Simulation summary

Within HISS, a neutral Ti-on-Al antisite (next to 6 Al, 3 Nb and 3 Ti) in Ti5NbAl2C4 in P3m1 (48-atom cell) is found to have a density of states within about 0.4 eV of the Fermi energy of 0.268 states/eV per atom.
Within r2SCAN meta-GGA, a (11-20) film of MgCd2HgTe4 (about 9 Å thick, with S for the outermost Te) is found to have a theoretical minimum direct energy gap of 1.334 eV.